crystal, space group, system, theory, remark, ΔE_sub [eV]
delta-Pd2Al3, P-3m1, "Cu substituting for Pd, 1 in 18", vdW-DF-cx, doubtful: it includes the strain energy of another functional's geometry, 1.3
TaNb₃As₂P₂, No. 1, "titanium atom occupying a niobium lattice site (Ti_Nb) (next to 2 As and 4 P), 1/9 substitution", r2SCAN meta-GGA, -, 0.0
Al₂SSe₂, No. 109, "chlorine atom occupying a sulfur lattice site (Cl_S), 1/6 substitution", DFT-LDA, doubtful: it includes the strain energy of another functional's geometry, 1.1
WV₂O₆, No. 136, "arsenic atom occupying a vanadium lattice site (As_V), 1/8 substitution", HSE06 hybrid DFT, -, 5.3